{"formula": "AgCu4In intermetallic", "sg": "F-43m", "case": "neutral missing Cu atom, 24-atom supercell, elemental reference states", "xc": "HSE06", "remark": "doubtful: it includes the strain energy of another functional's geometry", "defect formation enthalpy ΔHf [eV]": 0.67}